Computed values

Formula	Space group	System	Method	Result
ordered AlP0.25As0.75	R3m	-	GGA-PBEsol	directionally averaged hole effective mass (harmonic mean) 0.272 m_0; VRH shear modulus G 40.89 GPa; polycrystalline Young's modulus (Hill) 104.0 GPa; elastic stiffness coefficient c11 138.2 GPa; elastic stiffness coefficient c12 48.69 GPa
L21 HfPd2Sn	-	+1.6% (001) biaxial strain	GGA-PBEsol	N(E) within ~0.2 eV of EF 0.394 states/eV per atom; mean Fermi speed 5.147 10⁵ m/s; E_strain -0.945 meV atom⁻¹; average in-plane stress (tensile positive) -0.370 GPa
ZrOsIrAl	F-43m	-	r²SCAN	directionally averaged hole effective mass (harmonic mean) 0.155 m_0
GeBi2Se4	R-3m	at 0.5 GPa	r²SCAN+rVV10	atomic volume 26.7 A^3/atom